First-principles data

r2SCAN predicts that diselenium pentoxide (Se₂O₅) [P2₁/c, No. 14] has a high-frequency dielectric constant of 3.35. HSE06 predicts that AgAuGaAlTe₄ [I-4, No. 82] has a heat of formation of -0.41 eV per atom. r²SCAN+rVV10 predicts that the (100) surface of BaIrP [P213] has a work function of 2.37 eV. HSE06 gives InSI [R3m] a minimum vertical separation between the two lowest conduction bands near the CBM (HSE06, up to 5 eV) of 2.88 eV and a limited electron density-of-states effective mass (HSE06) of 0.90 m0. HSE06 predicts that Mg₂AsI₆Br [C2/m, No. 12] has a volume of 39.5 Å³ per atom. r2SCAN predicts that Sr8Be2GeSi5B4O28 [P2] has a volume of 12.3 Å³ per atom. r2SCAN gives NiGe₄As₂ [Pnma, No. 62] a magnetization M of 0.00 μ_B/atom. r2SCAN gives Ni2Cu3 [C2/m] a volume of 11.0 Å³ per atom.